First-principles data

| Crystal | Symmetry | Case | Theory | Remark | Result |
|---|---|---|---|---|---|
| monoclinic AuI2In | C2/m, monoclinic | - | PBEsol+D3(BJ) | - | volume 34.3 Å³/atom |
| hexagonal TeTi2 | P63/mmc, hexagonal | - | PBEsol | without LO-TO splitting | highest phonon wavenumber at q = 0 (without LO–TO splitting) 320 cm⁻¹ |
| tetragonal S2SeTeZn4 | I-4, tetragonal | - | PBEsol | - | volume 21.9 Å³/atom |
| rhombohedral F6LuRh | R-3, rhombohedral | - | r2SCAN | - | single-crystal elastic constant C33 70.65 GPa; single-crystal elastic constant C44 42.49 GPa; Poisson's ratio (Hill) 0.084; speed of sound (longitudinal, polycrystalline) 2.973 km s⁻¹; speed of sound (shear waves, polycrystal) 2.004 km s⁻¹; Debye characteristic temperature from elastic data 268.6 K |
| monoclinic Ge5S2SnTe4 | Cm, monoclinic | - | revM06 | - | theoretical minimum direct band gap 1.962 eV |
| trigonal CGe3Pb3Sn | P3m1, trigonal | - | sX-LDA | - | theoretical energy gap 0.00 eV |
| MgCd3S2Se2 | R3m | +2% biaxial strain in the (0001) plane, other dimensions held | HSE06 | - | theoretical energy gap 1.00 eV |
| cubic AgHfIrSc | F-43m, cubic | - | mBEEF | - | near-Fermi-level density of states (DOS, window half-width ≈ 0.2 eV) 0.668 states/eV per atom; mean magnitude of the group velocity on the Fermi surface 4.145 10⁵ m/s |
| HgBe3S3Se | R3m | +1% uniaxial strain along [11-20] | PET-MAD-S 1.6+D3(BJ) (machine-learned potential) | - | volume 17.4 Å³/atom |
| tetragonal Ag4Sn | I4/m, tetragonal | - | MACE-MPA-0 (machine-learned potential) | - | formation energy per atom -0.02 eV atom⁻¹ |
| Ir2CuGa | Fm-3m | - | PET-OMat-S (machine-learned potential) | - | softest optical mode frequency at q = 0 (negative if unstable) 113.3 cm⁻¹ |
| triclinic NbTa8Zr | P-1, triclinic | - | HSE06 | - | near-Fermi-level density of states (DOS, window half-width ≈ 0.4 eV) 1.144 states/eV per atom; highest Γ-point phonon frequency of the simulation cell 173.3 cm⁻¹ |
| PbB2ZrSO5 | P1 | - | PBEsol | - | hole effective mass (harmonic mean over directions) 1.228 m_e; modulus of rigidity (Hill average) 30.35 GPa; isotropic Young's modulus in the Voigt–Reuss–Hill (VRH) scheme 78.83 GPa; highest Γ-point phonon frequency of the simulation cell 1291 cm⁻¹; energy of mixing ΔE_mix (reference states: PbB2ZrO6 and PbB2ZrS6, both in space group R-3) -0.967 meV atom⁻¹; Poisson's ratio (Hill) 0.299 |
| monoclinic Ca2N3Ta | C2/c, monoclinic | - | PBEsol | - | formation energy per atom -1.35 eV atom⁻¹ |
| tetragonal GaTi3Zn2 | P4/mmm, tetragonal | +1.5% biaxial strain in the (001) plane, other dimensions held | PET-OMat-S (machine-learned potential) | - | softest optical mode frequency at q = 0 (negative if unstable) 98.24 cm⁻¹ |
| cubic NaPbSb | F-43m, cubic | - | WC | - | formation energy per atom -0.15 eV atom⁻¹ |